formula	symmetry	system	method	remark	result
MgF$_{2}$(110)	-	ligand transfer F* + TiCl4 → Cl* + TiFCl3, which hands Cl to a top Mg atom (originally bonded to 5 F), 1.58 nm² slab cell	ωB97M-V//r²SCAN+rVV10	r2SCAN+rVV10 missed its lab check on barriers; a higher saddle may lie on the way; no saddle was found; the ligand ends on another atom	overall barrier (largest rise from any state to a later one, desorption included) 1.54 eV
bare Pt(111)	-	Hf atom (bonded to 4 N, and to 2 Pt of the surface) of intact adsorbed Hf(NMe2)4, coverage 0.94 per nm²	r²SCAN ΔSCF on r²SCAN+rVV10 geometries	its lab check passed, but had no case like this; its calibration, in a metal, may not carry over; less sure for a transition metal in a compound	core-level Hf 4f7/2 binding energy (from the Fermi level, calibrated to one measured line) 15.18 eV
an O vacancy holding one H in amorphous In-Hf-Zn oxide (In:Hf:Zn = 3:1:2)	-	-	HISS	a learned potential made the glass; not checked against measurements	standard deviation over sites of the reaction energy per H of filling the vacancy from H2 gas (charge 0 when empty and +1 when filled, Fermi level at the conduction band minimum) 0.61 eV; standard deviation over sites of the reaction energy per H of filling the vacancy from H2 gas (charge +2 when empty and +1 when filled, Fermi level at the conduction band minimum) 0.36 eV
Si$_{28}$B$_{6}$P$_{4}$O$_{75}$ model of BPSG with three B and two P for every 14 Si	-	reaction P=O + HCl → P(Cl)-OH of one molecule with one P=O bond, at one 1.46 Å bond picked as typical, with the attacked P bonded to 4 O, and the double bond's O to 1 P	r²SCAN+rVV10	this method missed its lab check on reaction energies; the glass is a bond-switching model; the molecule splits at another bond first	reaction energy (from the free gas and the empty glass, negative if favourable) 0.80 eV
W2C	P-31m	Hf migration by the vacancy mechanism, on W's site, paired with a vacancy of W, rich limits set by the pure elements or spontaneous vacancies, ignoring other compounds	optB86b-vdW on r²SCAN geometries	the same calculation in r2SCAN missed its lab check; diffusion in real samples may be far faster	activation energy of diffusion with equilibrium vacancies (W-rich) 4.64 eV; activation energy of diffusion with equilibrium vacancies (C-rich) 4.57 eV
zirconium disilicide	Cmcm, No. 63	O trapped at a vacancy of Zr, O adjacent to 2 Si	r2SCAN	-	Bader charge of O -1.65 e; Bader volume of O 12.0 Å³
N dangling-bond site backed by two Si with F added, close to the Si$_{3}$N$_{4}$/polar-Al$_{0.25}$Ga$_{0.75}$N interfaces	-	1.8 Å into amorphous Si$_{3}$N$_{4}$ from interface 2 (N face, (000$\bar{1}$), of Al$_{0.25}$Ga$_{0.75}$N)	HSE06	one site in one model; this method missed its lab check	isotropic N-14 hyperfine coupling of the atom with the most spin (charge state +1) 36.3 MHz
one cadmium atom on free-standing monolayer 1H-WSe$_{2}$ with oxygen in place of one selenium of the upper face	-	-	HSE06+rVV10 on r²SCAN+rVV10 geometries	the same calculation in r2SCAN+rVV10 missed its lab check	binding energy (at its deepest site, against the free atom, positive if bound) 0.43 eV; energy relative to the free atom (at the transition state for passing through) 5.10 eV; energy relative to an adatom on the pristine sheet (at its deepest site) -0.19 eV; energy relative to an adatom on the pristine sheet (at the transition state for passing through) 5.34 eV
otherwise hydrogen-terminated Si(110) surface	-	band of the umbrella of CH3 bonded to Ge (one mode per cell) at the reacting site before the step CH3* + H* → CH4(g) (at two bonded surface atoms (Ge-CH3 and Ge-H)), 1.3 nm² per periodic cell	rev-vdW-DF2	not checked against measurements	infrared intensity (per cell, field normal to the surface) 1.3 km/mol
gas-phase dissociative electron attachment e⁻ + Sb(NEtMe)2(OH) → Sb(NEtMe)(OH) + NEtMe⁻	-	-	B2GP-PLYP-D3(BJ)//ωB97X-D3(BJ)	not checked against measurements	thermochemical threshold energy at 0 K 1.86 eV
tungsten-doped TiO$_{2}$ in the anatase (I41/amd) structure (W on 6.25% of Ti sites, 1.8×10²¹ W atoms per cm³)	-	non-SOC calculation, ordered array of neutral impurities, host at its undoped r2SCAN lattice constants	r2SCAN	not checked against measurements	dopant scattering potential for electrons (rms matrix element times cell volume, between states 0.66 Å⁻¹ apart and 0.12 eV from the band edge) 72 eV Å³
(CH3)2NNH2 adsorbed on the (0001) surface of Ru precovered with 3.1 Me-amd per nm²	-	1.59 nm² cell, Me-amd: N,N'-dimethylacetamidinate	optB88-vdW//rev-vdW-DF2	the same calculation in rev-vdW-DF2 missed its lab check on clean surfaces; the clean surface's cell may differ in width	change in adsorption energy from the clean surface (positive if weaker) 1.37 eV
single Pt adatom at a close-packed step of Au(100)	-	-	transition-state theory on r²SCAN+rVV10	this method missed its lab check on barriers; the search for paths was incomplete; the adatom is metastable, as it's lower once it enters or rearranges the surface; a saddle lies slightly off the traced path	rate per path of hopping on the terrace (25 °C) 7.3e-09 s⁻¹; rate per path of hopping on the terrace (100 °C) 9.7e-05 s⁻¹; rate per path of hopping on the terrace (250 °C) 4.9 s⁻¹; rate per path of hopping on the terrace (400 °C) 2000 s⁻¹
one F atom on free-standing graphene with a 21.8° tilt boundary of pentagons and heptagons	-	-	r²SCAN+rVV10	bonds of the sheet break open; the atom probably desorbs more easily than it passes	zero-point correction to the barrier to pass through the sheet from where it lands 0.03 eV
gaseous In(hmds)	-	name: (bis(trimethylsilyl)amido)indium	G0W0@ωB97X-D3(BJ)//ωB97X-D3(BJ)	not checked against measurements	binding energy of occupied level 2 (counted from the highest, with levels of like energy grouped) 8.6 eV; binding energy of occupied level 3 (counted from the highest, with levels of like energy grouped) 10.5 eV; binding energy of occupied level 4 (counted from the highest, with levels of like energy grouped) 10.6 eV; binding energy of occupied level 5 (counted from the highest, with levels of like energy grouped) 11.2 eV; binding energy of occupied level 6 (counted from the highest, with levels of like energy grouped) 11.5 eV; binding energy of occupied level 7 (counted from the highest, with levels of like energy grouped) 12.3 eV
α-cristobalite SiO$_{2}$(101) with a single-silanol density of 4.9 nm⁻²	-	gain peak (mostly the rock of CH3 bonded to N) in the infrared difference spectrum (after less before, reacting groups only, field normal to the surface, 20 cm-1 line width) of the step Zr-O-H* + Hf(NMe2)4 → Zr-O-Hf(NMe2)3* + HNMe2 (earlier: ZrCl4 binds at O-H and loses Cl as HCl, then H2O replaces the grafted group's Cl with OH, releasing HCl (three times)), 1.6 nm² per periodic cell	r²SCAN+rVV10	not checked against measurements; the product may have lower forms	infrared intensity gained (per cell, as that of one line of the same height) 35 km/mol
amorphous In-Zn oxide (In:Zn = 2:1)	-	O atom (bonded to 3 In; 3.95 Å from the defect) at an O vacancy holding one H (charge -1; as H on metal; the missing O was bonded to 2 In and 1 Zn; nearest metals In at 1.4 Å, In at 2.0 Å, Zn at 3.1 Å, Zn at 3.2 Å and In at 3.7 Å)	LAK on r²SCAN geometries	such values missed their lab check; a learned potential made the glass; metals trap two of the electrons, and in HSE06 such forms are almost never as stable as charge +1; includes a lasting rearrangement of the glass	quadrupole coupling C_Q of ¹⁷O 2.93 MHz
elementary step Cu(acac)2* → Cu(acac)* + acac* on Al-terminated θ-CuAl$_{2}$(001) with 2.7 CH$_{3}$CH(CH$_{2}$)CH$_{3}$ nm⁻² preadsorbed	-	1.83 nm² cell, acac: acetylacetonate	harmonic transition-state theory on optB88-vdW//rev-vdW-DF2	the same calculation in rev-vdW-DF2 missed its lab check on clean surfaces' barriers; the surface itself rearranges; the layer rearranges into a higher form than its reference, and a lower one may exist; the search may have missed a lower arrangement of the layer; may be too fast, as any rise to the separated fragments isn't counted	log10 of the reaction probability per collision from the gas (300 °C, if the layer doesn't block it) 0.0
individual Ta atom on an uncovered MgO(100) substrate	-	-	rev-vdW-DF2	the same calculation in r2SCAN+rVV10 missed its lab check on barriers; functionals disagree on its spin	hopping diffusion barrier in the easiest direction 0.700 eV
anatase titanium dioxide	I4$_{1}$/amd, No. 141	Al$_{\mathrm{Ti}}$ center, total magnetization (μB): 2 for q = +1, 1 for q = 0	HISS	the same atoms are lower as another defect; the carrier changes its orbital on the way; from an extrapolated curve; such barriers missed their lab check, and real ones can be far lower	classical capture barrier from the configuration-coordinate curves (electron capture at charge +1) 0.47 eV
Si-site As at the commensurate B20 CoSi(001)/TiN(111) heterointerface, N-terminated on the TiN side	-	substituting for Si 1.0 Å from the interface plane, one solute atom per 1.15 nm², matched at 6:15 surface cells, rotated by 0°, TiN strained by 1.5% and -2.4%	r2SCAN	not checked against measurements; an idealized interface, with no sites tried inside the TiN; r2SCAN probably overstates its magnetism; may not be fully relaxed; the host has moments that may be an artifact; the interface was relaxed in a higher electronic state	segregation energy from a substitutional site in bulk CoSi (negative if bound) -0.58 eV
amorphous Ga-Zn oxide (Ga:Zn = 2:1)	-	O atom (bonded to 2 Ga and 2 Zn; 3.96 Å from the defect) at interstitial H (charge -1; as a hydroxyl; nearest metals Ga at 2.4 Å, Ga at 2.4 Å, Ga at 2.6 Å, Ga at 2.9 Å and Ga at 3.0 Å)	LAK on r²SCAN geometries	such values missed their lab check; a learned potential made the glass; metals trap two of the electrons; includes a lasting rearrangement of the glass; the sign means little, as η is near 1	quadrupole coupling C_Q of ¹⁷O -2.62 MHz
O vacancy close to the o-Hf$_{0.5}$Zr$_{0.5}$O$_{2}$(100)/a-Al$_{2}$O$_{3}$ heterointerface	-	2.1 Å into orthorhombic Hf$_{0.5}$Zr$_{0.5}$O$_{2}$ from interface 2, site bonded to 1 Hf + 2 Zr	HSE06	one site in one model	net spin moment (charge state +2) 0.00 μB; shortest distance across the vacancy, Hf-Zr (charge state +2) 3.81 Å
amorphous ternary oxide containing indium and gallium in a mole ratio of 1 to 2	-	Ga atom (with a share of the trapped electrons; neighbours O at 1.82, 1.96 and 2.01 Å; nearest metal In at 2.64 Å; 1.63 Å from the defect) at an O vacancy (charge 0; the missing O was bonded to 2 In and 1 Ga; nearest metals Ga at 1.6 Å, In at 1.7 Å, In at 2.7 Å, In at 2.9 Å and Ga at 3.4 Å)	r2SCAN	such values missed their lab check; a learned potential made the glass	quadrupole coupling C_Q of ⁷¹Ga -28.9 MHz; field-gradient asymmetry η 0.65
hydroxyl-covered (0001) face of alpha-Al$_{2}$O$_{3}$ with 15.3 bridged OH groups/nm²	-	band of the symmetric C-H stretch of CH3 bonded to Si (3 modes per cell) at the reacting site before the step O-SiMe3* + AlMe3 → O-AlMe2* + SiMe4 (earlier: SiMe3(NMe2) binds at O-H and loses NMe2 as HNMe2), 1.4 nm² per periodic cell	PBEsol	not checked against measurements; rough, from few k-points	infrared intensity (per cell, summed over both in-plane directions) 25 km/mol
amorphous ternary oxide containing indium and zinc in a mole ratio of 1 to 3	-	In atom (bonded to 5 O; 3.89 Å from the defect) at an O vacancy (charge 0; the missing O was bonded to 4 Zn; nearest metals Zn at 1.2 Å, Zn at 1.5 Å, Zn at 2.6 Å, Zn at 3.0 Å and Zn at 3.0 Å)	r2SCAN	such values missed their lab check, which had only other elements; a learned potential made the glass; it may ionize in a larger cell; includes a lasting rearrangement of the glass	quadrupole coupling C_Q of ¹¹⁵In 145 MHz; field-gradient asymmetry η 0.64
Sn-doped AlSb (F-43m, 5.4×10²⁰ cm⁻³, 3.12% of Al sites substituted)	-	non-SOC calculation, ordered array of charge-neutral dopants, undoped r2SCAN+rVV10 cell parameters	r2SCAN	not checked against measurements; its carriers are neither clearly free nor bound	shift of the valence band edge on doping (aligned at the host's cores) -0.021 eV; spectral weight kept by the valence band edge 99 %; share of the valence band edge on Sn 0.9 %
the reaction Al(Me-amd)(C2H5)2* → Al(C2H5)2* + Me-amd* on Al-terminated NiAl(100)	-	Me-amd: N,N'-dimethylacetamidinate	rev-vdW-DF2	this method missed its lab check	energy of the transition state relative to the gas-phase reactant -2.43 eV
amorphous ternary oxide containing gallium and zinc in a mole ratio of 1 to 2	-	O atom (bonded to 1 Ga and 2 Zn; 3.87 Å from the defect) at an O vacancy holding one H (charge -1; as H on metal; the missing O was bonded to 1 Ga and 2 Zn; nearest metals Zn at 1.4 Å, Ga at 1.6 Å, Zn at 2.3 Å, Zn at 3.2 Å and Zn at 3.3 Å)	HSE06 on r²SCAN geometries	such values missed their lab check; a learned potential made the glass; metals trap two of the electrons, and in HSE06 such forms are almost never as stable as charge +1	quadrupole coupling C_Q of ¹⁷O 5.23 MHz
As on Si's site near the interface of SiO2 on Si0.75Ge0.25(001) strained to Si	-	layer: amorphous SiO$_{2}$, distance from interface 1: 1.2 Å, bonded atoms: 4 O	HISS	one site in one model; includes a wider rearrangement of the stack; the defect moves or rebonds away from this site; the same calculation in HSE06 missed its lab check	transition level above valence band of Si0.75Ge0.25 (0/-1) 0.60 eV
rhenium	P6$_{3}$/mmc, No. 194	free-standing 0.22 nm thick (0001) film, 1-atomic-layer slab, [1$\bar{1}$00] transport direction, 300 K	PBEsol on rescaled r²SCAN geometries	not checked against measurements; the relaxation wasn't fully converged	ballistic conductance per width (Fermi level shifted by -0.2 eV) 11.2 G₀/nm; ballistic conductance per width (Fermi level shifted by -0.1 eV) 10.9 G₀/nm; ballistic conductance per width (Fermi level shifted by +0.1 eV) 10.0 G₀/nm; ballistic conductance per width (Fermi level shifted by +0.2 eV) 9.83 G₀/nm
Pd2Si	P-62m	Nb on Pd's site, the lowest of the inequivalent sites	r2SCAN	-	Bader charge of Nb 1.25 e; magnetic moment of Nb 0 μB; relaxation volume 4.1 Å³; shortest Nb-Si distance 2.71 Å; shortest Nb-Pd distance 2.80 Å